Calculated properties

CdSnO$_{3}$ in R32, No. 155 by DFT-r2SCAN -> V/N 12.9 Å3/atom
anti-NiAs-type NbN by PBE+rVV10L -> computed electronic band gap 0.00 eV [measured: NbN (phase not stated): band gap = 0 eV (a metal, no gap)]